Computed values

| Compound | Space group | Theory | Result |
|---|---|---|---|
| AlSiTe | R-3m, rhombohedral | r²SCAN with the gap of HSE06, with independent particles | film extinction coefficient at 193 nm 2.80; n<sub>film</sub>(193 nm) 1.30 |
| Sn<sub>4</sub>Ag | Ccce, orthorhombic | r²SCAN, with independent particles | film extinction coefficient at 193 nm 1.88; n<sub>film</sub>(193 nm) 0.53 |
| Ga<sub>2</sub>Sr<sub>3</sub>O<sub>6</sub> | I4/mmm, tetragonal | r²SCAN with the gap of HSE06, with independent particles | film extinction coefficient at 193 nm 0.29; n<sub>film</sub>(193 nm) 2.14 |
| MgNd<sub>3</sub>O | Pm-3m, cubic | r²SCAN, with independent particles | film extinction coefficient at 193 nm 1.50; n<sub>film</sub>(193 nm) 1.01; film thickness required to reach an optical density of 3 at 193 nm 75 nm |
| NiCu3 | Cmmm | r²SCAN, with independent particles | film extinction coefficient at 193 nm 1.69; n<sub>film</sub>(193 nm) 1.18; film thickness required to reach an optical density of 3 at 193 nm 66 nm |
| InAu<sub>2</sub>Y<sub>2</sub> | P4/mbm, tetragonal | r²SCAN, with independent particles | film extinction coefficient at 193 nm 1.59; n<sub>film</sub>(193 nm) 1.41; film thickness required to reach an optical density of 3 at 193 nm 69 nm |
| tetragonal HoNiIn$_5$ | P4/mmm, No. 123 | r²SCAN+rVV10, with independent particles | film extinction coefficient at 193 nm 2.21; n<sub>film</sub>(193 nm) 0.81; film thickness required to reach an optical density of 3 at 193 nm 52 nm |
| Li2Pr2Ge3 | Cmcm | r²SCAN, with independent particles | film extinction coefficient at 193 nm 2.10; n<sub>film</sub>(193 nm) 1.08; film thickness required to reach an optical density of 3 at 193 nm 53 nm |
| Ir<sub>2</sub>USi<sub>2</sub> | I4/mmm, tetragonal | r²SCAN, with independent particles | film extinction coefficient at 193 nm 1.98; n<sub>film</sub>(193 nm) 2.38; film thickness required to reach an optical density of 3 at 193 nm 52 nm |
| pseudowollastonite-type BaGeO<sub>3</sub> | C2/c, monoclinic | r²SCAN with the gap of HSE06, with independent particles | film extinction coefficient at 193 nm 0.16; n<sub>film</sub>(193 nm) 2.05 |
| BaMg5Bi4 | P-3m1 | r²SCAN+rVV10 with the gap of HSE06, with independent particles | film extinction coefficient at 193 nm 2.03; n<sub>film</sub>(193 nm) 0.73; film thickness required to reach an optical density of 3 at 193 nm 57 nm |
| Sn<sub>3</sub>Mg<sub>2</sub>Li<sub>3</sub> | Immm, orthorhombic | r²SCAN+rVV10, with independent particles | film extinction coefficient at 193 nm 1.88; n<sub>film</sub>(193 nm) 0.42 |